Computed values

At the r²SCAN level, the (100) surface plane of Au8Ga3Sn2 (C2/m, monoclinic) (d_slab = 13.4 Å) shows a surface formation energy of 0.73 J/m^2.
According to HSE06, the (100) surface plane of ScPt2Si2 (P4/nmm, tetragonal) (d_slab = 11.6 Å) has a near-Fermi-level density of states (DOS, window half-width ≈ 0.2 eV) of 0.367 states/eV per atom.
At the r²SCAN level, a neutral vacant Mn site (VMn) (site 2 of 2) in MnBi2Te4 (P-1, triclinic) (supercell size: 28 atoms) (remark: not the ground state) shows a net spin magnetization integrated over the cell of 13 μB and a highest spin magnetic moment among all atomic sites of 4.481 μB.
According to r²SCAN, Y substituting for Ti in Ti3InN (Pm-3m) (1 in 24) has a mean dopant–neighbour distance over the 2 closest atoms of 2.312 Å and a change in cell volume per atom of 2.721 %.